First-principles data

GLLB-SC run on Al3YO6 (space group C2/m), -1.2% (001) biaxial strain finished: m_e* = 0.45 m₀
DFT-LDA run on BaGeBr4 (space group P4/nmm) finished: m_e* = 0.39 m₀
DFT (PBE) run on Ge3HfF10 (space group Pmmm) finished: m_e* = 0.54 m₀
GFN1-xTB (tight binding) run on Si8CGe7 (space group C2), -0.75% (001) biaxial strain (remark: doubtful: the gap is so narrow that the bands may be inverted) finished: m_e* = 0.21 m₀
PBE+D3(BJ) run on MgZn2O3 (space group Cmc21), +3% biaxial strain in the (001) plane finished: m_e* = 0.23 m₀
mBJ run on TiHfPb2O6 (space group Pmm2) (remark: doubtful) finished: m_e* = 1.58 m₀
DFT (PBE) run on Zn3CdSe4 (space group Pmm2) finished: m_e* = 0.08 m₀
DFT (PBE) run on GaIn2YN4 (space group Cm) finished: m_e* = 0.10 m₀
DFT (PBE) run on Al2PAs (space group R3m), +3% [0001] uniaxial strain finished: m_e* = 0.33 m₀
DFT (PBEsol) run on CHf2O6 (space group C222) finished: m_e* = 0.59 m₀
LAK run on SnPbY2O6 (space group R-3) finished: m_e* = 1.21 m₀
PBE+D3 run on double perovskite Cs2AgSbBr6 (space group Fm-3m) finished: m_e* = 0.27 m₀